DFT results

| Crystal | Space group | Functional | Remark | Formation energy per atom [eV/atom] |
|---|---|---|---|---|
| Sr2TiSnO6 | C2/m | r2SCAN+rVV10 | doubtful: it includes the strain energy of another functional's geometry | -3.08 |
| Ga2NAs | Pmn2_1 | PBEsol | - | -0.25 |
| PbZn4Se5 | I4/mmm | PBE | - | -0.35 |
| La3V3Tl2C2 | P-4m2 | PBEsol | doubtful: it includes the strain energy of another functional's geometry | 0.15 |
| Pb3Ge7 | Cm | PET-MAD-S 1.6 (machine-learned potential) | - | 0.16 |
| WMoSe4 | P-3m1 | PET-MAD-S 1.6 (machine-learned potential) | doubtful: it includes the strain energy of another functional's geometry | -0.66 |
| barium zinc fluoride | R-3m | SevenNet-0 (machine-learned potential) | - | -2.89 |
| MoSiC2 | P6_3mc | PBE | doubtful: it includes the strain energy of another functional's geometry | 0.27 |
| Pb4Ni2W2O13 | Imm2 | PBE+U | - | -1.65 |
| CuZn7C2 | P4/mmm | PET-OMat-S (machine-learned potential) | - | 0.54 |
| CsCl-type CoFe | - | PBE | - | -0.07 |
| In2GeSiO7 | Cm | PBE | doubtful: it includes the strain energy of another functional's geometry | -1.88 |